With harmonic transition-state theory on r2SCAN+rVV10//rev-vdW-DF2, we obtain for the reaction Ir(C2H4)2(Cp)* + O* → Ir(C2H4)2* + cyclo[CH(O)CHCHCHCH]* on Ir(111) precovered with 5.0 O per nm² (lateral cell area: 1.61 nm²) (remark: the same calculation in rev-vdW-DF2 missed its lab check on clean surfaces' barriers; the path may rise further; only an estimate, as no saddle converged; may be too fast, as any rise to the separated fragments isn't counted) a log10 of the site-normalized forward rate constant in s⁻¹ at unit coverages, 200 °C of -3.0, a log10 of the site-normalized forward rate constant in s⁻¹ at unit coverages, 300 °C of -0.1 and a log10 of the site-normalized forward rate constant in s⁻¹ at unit coverages, 400 °C of 2.0. With harmonic transition-state theory on rev-vdW-DF2, we obtain for the reaction AlH2(Cp)* → AlH2* + (Cp)* on Al-terminated D023-ZrAl3(110) (remark: this method missed its lab check on barriers) a log₁₀ of the forward rate constant kf (s⁻¹) at 200 °C of 6.8, a log₁₀ of the forward rate constant kf (s⁻¹) at 300 °C of 7.9, a log₁₀ of the forward rate constant kf (s⁻¹) at 400 °C of 8.7, a common logarithm of the rate constant of the back reaction in s⁻¹ per site, at 300 °C and unit coverages of 10.6 and a common logarithm of the reaction probability per molecule striking the surface from the gas at 300 °C of 0.0. With harmonic transition-state theory on optB88-vdW//rev-vdW-DF2, we obtain for the reaction Al(Me-amd)(C2H5)2* → Al(Me-amd)(C2H5)* + C2H5* on Al-terminated Ni2Al3(10-11) (Me-amd: N,N'-dimethylacetamidinate) (remark: the same calculation in rev-vdW-DF2 missed its lab check on barriers; further bonds break past the saddle) a log₁₀ of the forward rate constant kf (s⁻¹) at 200 °C of 5.4, a log₁₀ of the forward rate constant kf (s⁻¹) at 300 °C of 6.9, a log₁₀ of the forward rate constant kf (s⁻¹) at 400 °C of 8.0, a common logarithm of the rate constant of the back reaction in s⁻¹ per site, at 300 °C and unit coverages of -1.4 and a common logarithm of the reaction probability per molecule striking the surface from the gas at 300 °C of 0.0. Calculations on decomposition of surface-bound Ni(CH2CHCH) to Ni* and CH2CHCH* on Al-terminated NiAl (100) with harmonic transition-state theory on r2SCAN+rVV10//rev-vdW-DF2 (remark: the same calculation in rev-vdW-DF2 missed its lab check on barriers) yield a log₁₀ of the forward rate constant kf (s⁻¹) at 200 °C of 6.3, a log₁₀ of the forward rate constant kf (s⁻¹) at 300 °C of 7.5, a log₁₀ of the forward rate constant kf (s⁻¹) at 400 °C of 8.3 and a common logarithm of the rate constant of the back reaction in s⁻¹ per site, at 300 °C and unit coverages of 10.2.